According to ωB97X-D3(BJ), MoBr4 + CH3OH → Mo(CH3O)Br3 + HBr (gas-phase protonolysis) has a distance between the newly bonded Mo and O atoms in the first product of 1.82 Å, a first-product Mayer bond order for the newly created Mo–O bond of 1.07, a Hirshfeld partial charge on the Mo atom of the first product of 0.59 e, a H-Br distance (new bond, second product) of 1.42 Å and a Mayer bond order of the second product's new hydrogen–bromine bond of 0.99.
At the HSE06 on r2SCAN geometries level, a Ga atom (bonded to 4 O; 3.14 Å from the defect) at an O vacancy holding two H (charge +2; as one H on metal and a hydroxyl; the missing O was bonded to 2 Ga and 1 Zn; nearest metals Zn at 1.7 Å, Ga at 1.8 Å, Ga at 3.1 Å, Ga at 3.3 Å and Ga at 3.3 Å) in amorphous ternary oxide containing gallium and zinc in a mole ratio of 2 to 1 (remark: such values missed their lab check; a learned potential made the glass; includes a lasting rearrangement of the glass) shows a ⁷¹Ga NMR quadrupolar coupling parameter C_Q of 14.9 MHz.